DFT results

Q: What does revPBE give for body-centered cubic Ag (remark: doubtful: it includes the strain energy of another functional's geometry)?
A: The energy relative to fcc is 22.24 meV/atom.

Task: estimate the r2SCAN result for cubic Al in Im-3m, #229 (remark: doubtful).
Answer: energy relative to fcc 124.8 meV/atom

Q: What does RPBE give for Pt in Im-3m (remark: doubtful: it includes the strain energy of another functional's geometry)?
A: The energy relative to fcc is 99.12 meV/atom.